Calculated properties

BeSe [F-43m] (in shear on (111) along [11-2], other stresses relaxed) was studied in DFT-r2SCAN, where its interatomic distance of the most elongated Be-Se neighbor pair at 17.5% applied shear strain equals 2.267 Å, its interatomic distance of the most elongated Be-Se neighbor pair at 21% applied shear strain equals 2.279 Å, its interatomic distance of the most elongated Be-Se neighbor pair at 24.5% applied shear strain equals 2.292 Å, its interatomic distance of the most elongated Be-Se neighbor pair at 28% applied shear strain equals 2.307 Å, its interatomic distance of the most elongated Be-Se neighbor pair at 31.5% applied shear strain equals 2.324 Å and its interatomic distance of the most elongated Be-Se neighbor pair at 35% applied shear strain equals 2.343 Å.